Calculated properties

Crystal; Case; Method; Remark; Result
EtSH adsorbed on Ir(111), with a quarter layer of O in fcc hollows (2×2); coverage 0.98 per nm², intact; r2SCAN+rVV10; -; "shortest bond from adsorbate S to surface Ir 2.32 Å; largest change in S-H bond length on adsorption 0.010 Å"
an interstitial N2 molecule in amorphous In-Zn oxide (In:Zn = 2:1); Fermi level at the conduction band minimum, against N2 gas; DFT-r2SCAN; "a learned potential made the glass; not checked against measurements; without dispersion"; standard deviation over sites beside voids of the formation energy (charge 0) 0.36 eV